rev-vdW-DF2 gives the reaction CH3CH2I* → C2H5* + I* on Ir(111) precovered with 2.9 CH2CHCH2 per nm² (1.03 nm² cell) (remark: this method missed its lab check on clean surfaces' barriers; the program warned about an electronic state; the layer rearranges into a higher form than its reference, and a lower one may exist; any barrier to entering the layer is left out) an energy of the transition state relative to the gas-phase reactant of -0.28 eV.

rev-vdW-DF2 predicts that the elementary step Si2Cl6* → SiCl2SiCl3* + Cl* on tetragonal MoSi2(112) (Si termination) with CO pre-adsorbed at 8.1 per nm² (supercell area of 1.24 nm²) (remark: this method missed its lab check on clean surfaces' barriers; the layer has a lower arrangement that the search missed; the surface itself rearranges; the layer rearranges into a lower form than its reference; may include a further rebuilding of the surface; only an estimate, as no saddle converged) has an energy of the transition state relative to the gas-phase reactant of 1.09 eV.

RPBE//rev-vdW-DF2 predicts that the elementary step CH3OH(ad) → CH3O(ad) + H(ad) on acac-modified Rh(211) (ligand density 1.7 nm⁻²) (1.78 nm² cell, acac: acetylacetonate) (remark: the barrier may be too high, as the path starts above the reactants' lowest state; any barrier to entering the layer is left out) has an energy of the transition state relative to the gas-phase reactant of 0.72 eV.

rev-vdW-DF2 gives the elementary step chd* → cyclo[CH2CHCHCHCHCH]* + H* on Mo(110) with coadsorbed PF3 at 3.6 per nm² (1.12 nm² cell, chd: 1,3-cyclohexadiene) (remark: this method missed its lab check on clean surfaces' barriers; any barrier to entering the layer is left out) an energy of the transition state relative to the gas-phase reactant of -2.49 eV.

RPBE//rev-vdW-DF2 predicts that decomposition of SiH3OC(CH3)(CHC(CH3)(O))* into SiH2OC(CH3)(CHC(CH3)(O))* and H* on the Ni/Si termination of NiSi(010) (b < a < c axis convention) (remark: the barrier may be too low, as DFT didn't follow the whole path) has an energy of the transition state relative to the gas-phase reactant of -0.87 eV.

RPBE//rev-vdW-DF2 predicts that the reaction Ru(cymene)(tmm)* → Ru(cymene)* + tmm* on Ru(0001) precovered with 5.0 O per nm² (1.59 nm² cell, cymene: p-cymene, tmm: trimethylenemethane) (remark: the path may rise further; any barrier to entering the layer is left out; only an estimate, as no saddle converged) has an energy of the transition state relative to the gas-phase reactant of 2.01 eV.

r2SCAN+rVV10//rev-vdW-DF2 predicts that the reaction SiH3N(CH3)2* → SiH2N(CH3)2* + H* on Ru/Si-terminated CsCl-type RuSi(110) with 6.2 CO per nm² preadsorbed (supercell area of 0.97 nm²) (remark: the same calculation in rev-vdW-DF2 missed its lab check on clean surfaces' barriers; the surface itself rearranges) has an energy of the transition state relative to the gas-phase reactant of -1.07 eV and an energy of the transition state less that on the clean surface, both relative to the gas of 1.08 eV.

rev-vdW-DF2 gives the reaction Al(CH3CH(CH2)CH3)3* → Al(CH3CH(CH2)CH3)2* + CH3CH(CH2)CH3* on Al/Sc-terminated Al3Sc(111) precovered with 2.0 (MeCp) per nm² (2.03 nm² cell) (remark: this method missed its lab check on clean surfaces' barriers; the surface itself rearranges; any barrier to entering the layer is left out) an energy of the transition state relative to the gas-phase reactant of -0.94 eV.

rev-vdW-DF2 gives the reaction Al(N(CH3)2)3* → Al(N(CH3)2)2* + N(CH3)2* on Al-terminated θ-CuAl2(001) precovered with 2.2 acac per nm² (1.83 nm² cell, acac: acetylacetonate) (remark: this method missed its lab check on clean surfaces' barriers; the layer has a lower arrangement that the search missed; the surface itself rearranges; the layer rearranges into a higher form than its reference, and a lower one may exist) an energy of the transition state relative to the gas-phase reactant of 0.20 eV and an energy of the transition state less that on the clean surface, both relative to the gas of 2.01 eV.